First-principles data

monoclinic MgNi2(SeO3)2Cl2 in C2/m, #12 by r2SCAN+U => electron effective mass along a direction 21° from the reciprocal axis c* 9.4 mₑ, effective mass mn* for electrons 6° away from [10−1] 24 mₑ, electron effective mass me* along the b direction 36 mₑ
monoclinic K2Y2NpO6 in C2/m, #12 by r2SCAN meta-GGA => electron effective mass me* along the b direction 5.7 mₑ, me*[100] 9.3 mₑ
monoclinic Ba3Sr2CaTe6 in C2/m, #12 by r2SCAN+rVV10 => conduction-band effective mass at 18° from the c axis 0.37 mₑ, effective mass of electrons in the plane perpendicular to that direction 0.38 mₑ
KAsTeO6 in P312 by r2SCAN meta-GGA => in-plane (ab) electron effective mass 0.45 mₑ, effective electron mass in the c direction 1.1 mₑ
monoclinic C5NCl5 in Pc, #7 by r2SCAN+rVV10 => effective mass of electrons at an angle of 3° to the crystallographic a axis 1.3 mₑ, electron effective mass me* along the b direction 4.2 mₑ, electron effective mass along a direction 3° from the reciprocal axis c* 5.4 mₑ
monoclinic Cs2Ba3Cu2Sb2S10 in C2/m, #12 by r2SCAN+rVV10 => electron effective mass me* along the b direction 0.91 mₑ, effective mass mn* for electrons 18° away from [101] 1.9 mₑ, effective mass mn* for electrons 15° away from [10−1] 5.8 mₑ
monoclinic CeTiF7 in P21, #4 by r2SCAN+U => electron effective mass me* along the b direction 6.8 mₑ, me*[100] 8.7 mₑ
rhombohedral CsTmS2 in R-3m, #166 by r2SCAN+rVV10 => in-plane (ab) electron effective mass 0.42 mₑ, effective electron mass in the c direction 0.54 mₑ
rhombohedral K4YAc3O8 in R-3m, #166 by r2SCAN meta-GGA => in-plane (ab) electron effective mass 0.43 mₑ, effective electron mass in the c direction 0.48 mₑ
Rb2ThCl4F2 in C2/m by r2SCAN+rVV10 => electron effective mass me* along the b direction 8.1 mₑ, effective mass of electrons in the [10−1] direction 12 mₑ, electron effective mass along a direction 23° from the reciprocal axis c* 18 mₑ
tetragonal ZrP2S8 in P-4n2, #118 by r2SCAN+rVV10 => in-plane (ab) electron effective mass 9.8 mₑ, effective electron mass in the c direction 0.93 mₑ
monoclinic BaPTe3 in P21/c, #14 by r2SCAN+rVV10 => conduction-band effective mass 7° off the bc-plane normal 0.49 mₑ, electron effective mass me* along the b direction 0.59 mₑ, conduction-band effective mass at 7° from the c axis 1.2 mₑ